Computed values

DFT-r2SCAN gives Cu1 Mg1 Rh1 Sc1 (F-43m) (remark: doubtful: two programs disagree under PBEsol) an electron-phonon coupling strength λ of 0.430.